Computed values

When HfZrTiN₃ in #156 (under biaxial strain of -1.5% in the (0001) plane) is calculated with PBEsol, the atomic volume is 11 A^3/atom.